First-principles data

According to PBE, the (001) facet of Nb3N5 (Cmcm, no. 63) (5.2 Å film) has an ionisation energy of 5.38 eV.